r2SCAN run on a-InGaZnO₄ model prepared by cooling at 3 K/ps, In atom (bonded to 5 O; 3.83 Å from the defect) at an O vacancy holding one H (charge +1; as H on metal; the missing O was bonded to 3 Ga; nearest metals Ga at 1.6 Å, Ga at 2.1 Å, Ga at 2.7 Å, Ga at 2.8 Å and In at 3.3 Å) (remark: not checked against measurements; a learned potential made the glass; includes a lasting rearrangement of the glass; without the cell's charged background, about 0.2 eV higher per unit of positive charge; with the core hole its sign may differ) finished: initial-state In 1s core-level binding energy shift relative to the In average in the defect-free film = -0.06 eV, initial-state contribution to the In 1s binding energy shift, referenced to the same atom with no defect present = -0.07 eV
r2SCAN run on amorphous In-Ga-Zn oxide (In:Ga:Zn = 3:1:2), In atom (with a share of the trapped electrons; neighbours O at 2.17, 2.19 and 2.24 Å; nearest metal Zn at 3.09 Å; 2.58 Å from the defect) at interstitial H (charge -1; as a hydroxyl; nearest metals Ga at 2.4 Å, In at 2.6 Å, In at 2.7 Å, Zn at 3.3 Å and In at 3.6 Å) (remark: not checked against measurements; a learned potential made the glass; it may ionize in a larger cell; metals trap two of the electrons, and in HSE06 such forms are almost never as stable as charge +1; without the cell's charged background, about 0.2 eV higher per unit of positive charge; with the core hole its sign may differ) finished: initial-state In 1s core-level binding energy shift relative to the In average in the defect-free film = -0.17 eV, initial-state contribution to the In 1s binding energy shift, referenced to the same atom with no defect present = -0.63 eV
r2SCAN run on amorphous ternary oxide containing indium and gallium in a mole ratio of 3 to 1, In atom (bonded to 6 O; 3.84 Å from the defect) at interstitial H (charge -1; as H on metal; nearest metals Ga at 1.5 Å, In at 2.3 Å, In at 2.5 Å, In at 3.3 Å and Ga at 3.4 Å) (remark: not checked against measurements; a learned potential made the glass; usually not the lowest form at this charge; includes a lasting rearrangement of the glass; without the cell's charged background, about 0.2 eV higher per unit of positive charge; with the core hole its sign may differ) finished: initial-state In 1s core-level binding energy shift relative to the In average in the defect-free film = -0.47 eV, initial-state contribution to the In 1s binding energy shift, referenced to the same atom with no defect present = -0.05 eV
r2SCAN run on amorphous In-Ga-Zn oxide (In:Ga:Zn = 10:1:1), In atom (neighbours O at 2.19, 2.20, 2.24, 2.24 and 2.24 Å; H at 1.85 Å; nearest metal In at 3.28 Å; 1.85 Å from the defect) at interstitial H (charge -1; as H on metal; nearest metals In at 1.9 Å, In at 2.3 Å, In at 2.9 Å, Ga at 3.1 Å and Ga at 3.4 Å) (remark: not checked against measurements; a learned potential made the glass; usually not the lowest form at this charge; without the cell's charged background, about 0.2 eV higher per unit of positive charge; with the core hole its sign may differ) finished: initial-state In 1s core-level binding energy shift relative to the In average in the defect-free film = 0.09 eV, initial-state contribution to the In 1s binding energy shift, referenced to the same atom with no defect present = 0.15 eV
r2SCAN run on amorphous ternary oxide containing indium and gallium in a mole ratio of 1 to 1, In atom (bonded to 6 O; 3.83 Å from the defect) at interstitial H (charge -1; as H on metal; nearest metals In at 1.8 Å, Ga at 2.1 Å, In at 2.3 Å, Ga at 3.3 Å and In at 3.4 Å) (remark: not checked against measurements; a learned potential made the glass; usually not the lowest form at this charge; without the cell's charged background, about 0.2 eV higher per unit of positive charge; with the core hole its sign may differ) finished: initial-state In 1s core-level binding energy shift relative to the In average in the defect-free film = -0.30 eV, initial-state contribution to the In 1s binding energy shift, referenced to the same atom with no defect present = -0.26 eV
r2SCAN run on amorphous InGaZnO_x (In/Ga/Zn molar ratio 4/2/3), In atom (bonded to 5 O; 2.62 Å from the defect) at interstitial H (charge +1; as a hydroxyl; nearest metals Zn at 2.5 Å, In at 2.6 Å, Ga at 2.6 Å, In at 3.3 Å and Ga at 3.4 Å) (remark: not checked against measurements; a learned potential made the glass; includes a lasting rearrangement of the glass; without the cell's charged background, about 0.2 eV higher per unit of positive charge; with the core hole its sign may differ) finished: initial-state In 1s core-level binding energy shift relative to the In average in the defect-free film = 0.31 eV, initial-state contribution to the In 1s binding energy shift, referenced to the same atom with no defect present = -0.07 eV
r2SCAN run on glassy In₂O₃, In atom (bonded to 4 O; 2.77 Å from the defect) at an O vacancy (charge +2; the missing O was bonded to 3 In; nearest metals In at 2.4 Å, In at 2.6 Å, In at 2.8 Å, In at 3.8 Å and In at 3.9 Å) (remark: not checked against measurements; a learned potential made the glass; without the cell's charged background, about 0.2 eV higher per unit of positive charge; with the core hole its sign may differ) finished: initial-state In 1s core-level binding energy shift relative to the In average in the defect-free film = 0.44 eV, initial-state contribution to the In 1s binding energy shift, referenced to the same atom with no defect present = 0.32 eV